Computed values

Task: estimate the HSE06+rVV10 on r²SCAN+rVV10 geometries result for one Ru atom on free-standing monolayer 1T-PtS2 with one S vacancy in the upper face (remark: not checked against measurements; from below, a trap on the path costs more to leave; assumes that the spin changes freely).
Answer: out-of-plane diffusion barrier across the sheet from the top side, from the landing site 2.65 eV and energy barrier for penetration through the sheet from below, measured from the landing site 1.64 eV

Task: estimate the RPBE on r²SCAN+rVV10 geometries result for one Hf atom on a perfect, vacancy-free 1T-HfSe2 ML sheet (freestanding) (remark: not checked against measurements; assumes that the spin changes freely).
Answer: activation energy for penetration of the sheet from the site where it lands 1.52 eV

Q: What does rev-vdW-DF2 on r²SCAN+rVV10 geometries give for Bi adatom on a free-standing 1T-PtS2 monolayer containing a single top-layer S vacancy (remark: not checked against measurements; may not be converged)?
A: The out-of-plane diffusion barrier across the sheet from the top side, from the landing site is 2.84 eV and the energy barrier for penetration through the sheet from below, measured from the landing site is 1.36 eV.

Q: What does rev-vdW-DF2 on r²SCAN+rVV10 geometries give for one Mn atom on free-standing monolayer 1T-PtS2 with one S vacancy in the upper face (remark: not checked against measurements; from below, a trap on the path costs more to leave)?
A: The out-of-plane diffusion barrier across the sheet from the top side, from the landing site is 1.86 eV and the energy barrier for penetration through the sheet from below, measured from the landing site is 1.18 eV.

Task: estimate the rev-vdW-DF2 on r²SCAN+rVV10 geometries result for one Nb atom on free-standing monolayer h-BN with a 21.8° tilt boundary of pentagons and heptagons, with B-B bonds (remark: not checked against measurements; assumes that the spin changes freely).
Answer: out-of-plane diffusion barrier across the sheet from the top side, from the landing site 2.20 eV and energy barrier for penetration through the sheet from below, measured from the landing site 2.37 eV

Task: estimate the rev-vdW-DF2 on r²SCAN+rVV10 geometries result for Ag adatom on a free-standing 1H-WSe2 monolayer with a V_Se2 column vacancy (top and bottom Se of the same column missing) (remark: not checked against measurements).
Answer: activation energy for penetration of the sheet from the site where it lands 3.21 eV

Q: What does rev-vdW-DF2 on r²SCAN+rVV10 geometries give for 1H-MoSe2 monolayer, free-standing, with one top-side Se point vacancy and one K atom (remark: not checked against measurements)?
A: The out-of-plane diffusion barrier across the sheet from the top side, from the landing site is 7.53 eV and the energy barrier for penetration through the sheet from below, measured from the landing site is 7.06 eV.

Task: estimate the HSE06+rVV10 on r²SCAN+rVV10 geometries result for single Ni atom on free-standing monolayer 1H-MoS2 with a single Mo vacancy (remark: not checked against measurements; leaving the opening costs more).
Answer: activation energy for penetration of the sheet from the site where it lands 0.10 eV